{"compound": "monoclinic Ga3Al2NP4(010) slab", "space_group": "Cm", "system": "film 5.6 angstroms in thickness", "method": "HISS", "electron affinity (EA) [eV]": 4.6}